Computed values

compound	symmetry	system	theory	formation enthalpy [eV]
ordered Sc$_{0.25}$Al$_{0.75}$N	Cm	V$_{Sc}^{0}$, Sc-rich limit	r2SCAN	9.71
RhPO4	Imma	neutral O vacancy, site 16j at 0.22 0.14 0.56, O-rich	r2SCAN	3.93
Ga7AlP8	F-43m	neutral Ga vacancy, site 4a at 0 0 0, Ga-rich	r2SCAN	4.88
Ge2 Pd2 Y1	I4/mmm	V$_{Y}^{0}$, Y-rich limit	r2SCAN	4.20
Au1 Ga1 Mg1	P-62m	V$_{Mg}^{0}$, Mg-rich limit	r2SCAN	1.47
TaMoN	P4/nmm	neutral Ta vacancy, Ta-rich	r2SCAN	2.18
Ba2 Bi1 Fe1 Se5	Pnma	V$_{Se}^{0}$, 8d (0.06, 0.54, 0.69), Se-rich chemical potentials	r2SCAN+rVV10	2.23
In2 Te1	Cmcm	V$_{Te}^{0}$, Te-rich limit	r2SCAN+rVV10	1.76
AuSnTe	P213	neutral Au vacancy, Au-rich	r2SCAN+rVV10	0.90
Ge1 N2 Ti4	Cmcm	V$_{Ti}^{0}$, Wyckoff position 4c at (0, 0.42, 0.25), Ti-rich limit	r2SCAN	2.50
rock-salt ScBi	Fm-3m	V$_{Sc}^{0}$, Sc-rich limit	r2SCAN+rVV10	3.09
Ag2 Ge1 In2 S6	Cc	V$_{In}^{0}$, 4a position, fractional coordinates 0.02, 0.41, 0.3, indium-rich environment	r2SCAN	4.26